Q: What does DFT-r2SCAN give for MgCdHg<sub>2</sub>Te<sub>4</sub> (P-42m)?
A: The a is 6.554 Å and the unit-cell parameter c is 6.519 Å.

Task: estimate the DFT-PBEsol result for a neutral Ca vacancy in Ca2ZnNSb (P4/mmm) (30-atom cell, from the pure elements).
Answer: defect formation energy 3.3 eV

Task: estimate the PET-OMat-S (machine-learned potential) result for Mg8Au2Cu4AlGa (P2/m).
Answer: bulk modulus 66 GPa

Task: estimate the DFT-r2SCAN result for a neutral Ga self-interstitial in Ba<sub>3</sub>CaGa<sub>3</sub> (P6<sub>3</sub>/mmc) (supercell size: 42 atoms, reference: pure elements).
Answer: defect formation energy 0.4 eV

Task: estimate the DFT-HSE06 result for the (001) surface of dinickel boride (Pnma) (9.3 Å slab) (remark: doubtful: it includes the strain energy of another functional's geometry).
Answer: specific surface energy 2.1 J m-2

Task: estimate the HISS result for TiTe<sub>4</sub> (P4/mcc).
Answer: electronic DOS in a window of about ±0.4 eV centered on the Fermi energy 0.139 states/eV per atom

Task: estimate the r2SCAN+D3(BJ) result for a neutral interstitial Cu atom in ZrCl<sub>2</sub>I<sub>2</sub> (P2/c) (30 atoms/cell) (remark: doubtful: the run may have ended in a false, metastable or unconverged electronic or spin state).
Answer: total spin moment per cell 0.002 μ_B and largest local spin magnetic moment μ<sub>spin</sub> 0.174 μ_B

Task: estimate the DFT-HSE06 result for the (001) surface of PtCu<sub>2</sub> (I4<sub>1</sub>/amd) (5.6 Å slab) (remark: doubtful: it includes the strain energy of another functional's geometry).
Answer: specific surface energy 1.7 J m-2